compound, system, method, d_min(Cl_molecule–W_surface) [Å], shortest distance from the molecule's Hf to an inhibitor's C [Å], elevation of the precursor's Hf above the highest non-hydrogen atom of the undisturbed layer [Å], net charge of the adsorbed molecule by Bader charge analysis [e]
clean W(110), "HfCl4 adsorbed on a full inhibitor layer of N,N-dimethylaniline (bound by PhNMe2 → C8H10N* + ½ H2; 2.0 per nm²), 1.48 nm² cell", r2SCAN+rVV10, 2.82, 2.23, 0.9, -0.29